At the HSE06 level, interstitial N next to interstitial O in diamond cubic Si (Fd-3m) (charge 0, spin 1/2, about Cs symmetry, nucleus: Si with 1 N at 1.72 Å and 2 Si at 2.29 Å, with the most spin) (remark: this charge is never the stable one) shows a net spin within the atom's Voronoi cell of 0.431 electrons, a site-projected net spin of s character (PAW sphere) of 0.023 electrons, a p-orbital spin population in the atom's PAW sphere of 0.149 electrons and a d-orbital spin population in the atom's PAW sphere of 0.003 electrons. At the r2SCAN on HSE06 geometries level, a carbon–silicon divacancy (VC–VSi) in 4H-silicon carbide (P6$_{3}$mc, #186) (4H polytype, charge -1, spin 1/2, on the quasi-cubic site of C and the quasi-cubic site of Si, about Cs symmetry, nucleus: C with 4 Si at 1.88 to 1.90 Å, 2.93 Å from the atom with the most spin, mean of 2 alike) shows a net spin within the atom's Voronoi cell of 0.038 electrons. At the HSE06 level, a Na dopant on a Hf site (NaHf) in baddeleyite-type hafnium oxide (charge -2, spin 1/2, about C1 symmetry, nucleus: Hf with 7 O at 1.94 to 2.28 Å, 2.1 Å from the atom with the most spin) (remark: this charge is never the stable one) shows a net spin within the atom's Voronoi cell of -0.011 electrons, a site-projected net spin of s character (PAW sphere) of -0.001 electrons and a d-orbital spin population in the atom's PAW sphere of -0.011 electrons. At the r2SCAN on HSE06 geometries level, interstitial C in β-Si3N4 (P63/m) (charge +1, spin 1/2, about C1 symmetry, nucleus: Si with 3 N at 1.71 to 1.74 Å and 1 C at 1.82 Å, 1.82 Å from the atom with the most spin) shows a net spin within the atom's Voronoi cell of 0.005 electrons.